Calculated properties

Formula & Symmetry & Case & Functional & Remark & Result \\
\hline
Sc4AlN5 & I4/mmm & +1% uniaxial strain along [100] & PBE+rVV10L & doubtful: the gap is so narrow that the bands may be crossed or inverted & calculated smallest direct gap 0.050 eV \\
ordered InTe$_{0.5}$S$_{0.5}$ & Fmmm, No. 69 & biaxial ε$_{∥}$ = +2%, (100) plane & PBE & doubtful: the gap is so narrow that the bands may be crossed or inverted & calculated band gap 0.1 eV \\
Sn$_{2}$LiAg$_{3}$H$_{4}$ & C2, No. 5 & - & PBEsol & - & density of states within about 0.2 eV of the Fermi level 0.211 states/eV per atom \\
ZnY$_{6}$Ag & P$\bar{6}$m2, No. 187 & - & PBE & - & density of states within about 0.2 eV of the Fermi level 1.240 states/eV per atom \\